DFT results

We ran PBE on a neutral H interstitial defect in rutile-type MgF₂ (24-atom cell) and found that its maximum change in position of a host atom is 0.176 Å.
We ran PBE on a neutral C monovacancy (next to 2 C) in GeC₃ (#115) (32-atom cell) and found that its maximum change in position of a host atom is 0.346 Å.
We ran PBE on a neutral In interstitial in φ-AgIn2 (I4/mcm) (24-atom cell) and found that its maximum change in position of a host atom is 1.106 Å.
We ran PBEsol on a neutral B interstitial defect in LaHg₂ (#191) (36-atom cell) and found that its maximum change in position of a host atom is 0.140 Å.
We ran PBE on a neutral Cu interstitial in SnSi2 (C2/m) (36-atom cell) and found that its maximum change in position of a host atom is 0.076 Å.
When a neutral Si interstitial in WSiC2 (P63mc) (32-atom cell) is calculated with PBEsol, the maximum change in position of a host atom is 0.192 Å.
When a neutral native Ge interstitial in ordered Sn₀.₁₂₅Si₀.₃₇₅Ge₀.₅ (#121) (32-atom cell) is calculated with r2SCAN, the maximum change in position of a host atom is 0.205 Å.
When a neutral native Al interstitial in ordered AlP₀.₈As₀.₂ (#82) (40-atom cell) is calculated with r2SCAN, the maximum change in position of a host atom is 0.166 Å.
We ran PBE on a neutral O interstitial defect in Cd₂AlNbS₆ (#146) (30-atom cell) and found that its maximum change in position of a host atom is 0.380 Å.
When a neutral native O interstitial in RbLaO₂ (#166) (28-atom cell) is calculated with PBE, the maximum change in position of a host atom is 0.487 Å.
When a neutral O monovacancy (site 1 of 6) in ordered Hf₀.₇₅Zr₀.₂₅O₂ (#25) (48-atom cell) is calculated with PBEsol, the maximum change in position of a host atom is 0.160 Å.
When a neutral native N interstitial in ZrHf₂N₄ (#6) (28-atom cell) is calculated with PBE, the maximum change in position of a host atom is 0.175 Å.